Calculated properties

Within r2SCAN+rVV10, a neutral O atom on As's site in clean (2×2)-reconstructed GaAs(111)B surface (1.66 nm² simulation cell) is found to have an average oxygen–host bond distance in the fifth atomic layer of 2.00 Å.